Within r2SCAN, monoclinic BaCoGe (C2/m) is found to have a Drude plasma energy ħΩ_p of 1.41 eV, a root-mean-square Fermi velocity of 2.34 ×10⁵ m/s, a ρλ of 63.3 ×10⁻¹⁶ Ω m², a min. plasma freq. of 0.65 eV, a largest intraband plasma frequency of 2.05 eV and a ρ × λ (best axis) of 31.4 ×10⁻¹⁶ Ω m².

Within r2SCAN, Sc5MgAg6 (Immm) is found to have a Drude plasma energy ħΩ_p of 4.17 eV, a root-mean-square Fermi velocity of 4.30 ×10⁵ m/s, a ρλ of 12.9 ×10⁻¹⁶ Ω m², a min. plasma freq. of 3.79 eV, a largest intraband plasma frequency of 4.69 eV and a ρ × λ (best axis) of 10.4 ×10⁻¹⁶ Ω m².

cubic FeRhIrZn (F4̄3m) was studied in r2SCAN, where its Drude plasma energy ħΩ_p equals 5.33 eV, its root-mean-square Fermi velocity equals 6.79 ×10⁵ m/s, its ρλ equals 12.8 ×10⁻¹⁶ Ω m² and its transport spin polarisation equals 69 %.

Within r2SCAN, monoclinic Ho₃Cu₄Sn₄ (C2/m) is found to have a Drude plasma energy ħΩ_p of 3.14 eV, a root-mean-square Fermi velocity of 6.19 ×10⁵ m/s, a ρλ of 33.0 ×10⁻¹⁶ Ω m², a min. plasma freq. of 2.49 eV, a largest intraband plasma frequency of 3.82 eV and a ρ × λ (best axis) of 23.8 ×10⁻¹⁶ Ω m².

La2Ni4BiAs3 (P-4m2) was studied in r2SCAN, where its Drude plasma energy ħΩ_p equals 3.29 eV, its root-mean-square Fermi velocity equals 4.15 ×10⁵ m/s, its ρλ equals 20.5 ×10⁻¹⁶ Ω m², its min. plasma freq. equals 2.64 eV, its largest intraband plasma frequency equals 3.57 eV and its ρ × λ (best axis) equals 16.8 ×10⁻¹⁶ Ω m².

Within r2SCAN, tetragonal MgHf₃Pd₄ (P4/mmm) is found to have a Drude plasma energy ħΩ_p of 5.27 eV, a root-mean-square Fermi velocity of 5.07 ×10⁵ m/s, a ρλ of 9.40 ×10⁻¹⁶ Ω m², a min. plasma freq. of 5.16 eV, a largest intraband plasma frequency of 5.49 eV and a ρ × λ (best axis) of 8.92 ×10⁻¹⁶ Ω m².

tetragonal Zr₂Ru₅InSi₂ (P4/mbm) was studied in r2SCAN, where its Drude plasma energy ħΩ_p equals 2.29 eV, its root-mean-square Fermi velocity equals 3.10 ×10⁵ m/s, its ρλ equals 32.3 ×10⁻¹⁶ Ω m², its min. plasma freq. equals 1.42 eV, its largest intraband plasma frequency equals 3.43 eV and its ρ × λ (best axis) equals 16.4 ×10⁻¹⁶ Ω m².

β-PaH₃ was studied in r2SCAN, where its Drude plasma energy ħΩ_p equals 2.19 eV, its root-mean-square Fermi velocity equals 1.45 ×10⁵ m/s, its ρλ equals 18.0 ×10⁻¹⁶ Ω m² and its transport spin polarisation equals -6 %.